Calculated properties

Calculations on Co on Si's site in 4H-SiC in P63mc (4H polytype, hexagonal (h) Si site, charge +1, no free-carrier scattering, 1e20 defects/cm³, averaged over directions) with PBEsol (partly with r2SCAN force constants) + T-matrix and Boltzmann transport (remark: the same calculation in r2SCAN missed its lab check on dopants that give free carriers; the defect's scattering is probably a little low; from a small supercell, whose images affect the defect strongly) yield a reduction of the lattice thermal conductivity at 300 K of 48 % and an added thermal resistivity at 300 K of 2.2 m K/kW.